Calculated properties

Y$_{4}$SbAsS$_{3}$ (space group P$\bar{6}$m2)
functional: PBE
formation energy from the elements: -1.59 eV per atom

ordered Ta$_{0.5}$Nb$_{0.5}$P (space group C2)
functional: PET-OMAD-S (machine-learned potential)
formation energy from the elements: -1.07 eV per atom

Sn$_{2}$CdCuO$_{6}$ (space group R3)
functional: r2SCAN+rVV10
remark: doubtful: it includes the strain energy of another functional's geometry
formation energy from the elements: -1.52 eV per atom

Mg$_{6}$SiSn$_{2}$ (space group Immm)
functional: TPSS
formation energy from the elements: -0.17 eV per atom

NbTiSrBaO$_{6}$ (space group F$\bar{4}$3m)
functional: r2SCAN
remark: doubtful: it includes the strain energy of another functional's geometry
formation energy from the elements: -3.31 eV per atom

ordered AlAs$_{0.4}$P$_{0.2}$Sb$_{0.4}$ (space group C2)
functional: MACE-MPA-0 (machine-learned potential)
formation energy from the elements: -0.36 eV per atom

ordered SnSe$_{0.75}$S$_{1.25}$ (space group Cm)
functional: PET-OMat-S+D3(BJ) (machine-learned potential)
formation energy from the elements: -0.48 eV per atom

NaTl-type ZnLi
functional: LDA
remark: doubtful: it includes the strain energy of another functional's geometry
formation energy from the elements: -0.21 eV per atom